{"compound": "α-cristobalite SiO2(101) with 4.9 single Si-OH groups per nm²", "system": "reaction O-SbI2* + H2O → O-SbI(OH)* + HI (co-reactant's ligand exchange; following O-H* + SbI3 → O-SbI2* + HI; the grafted Sb is bonded to one O of the surface), 1.63 nm² simulation cell", "method": "r²SCAN+rVV10", "length of the new Sb-O bond in the product [Å]": 1.95, "length of the new H-O bond in the product [Å]": 0.98}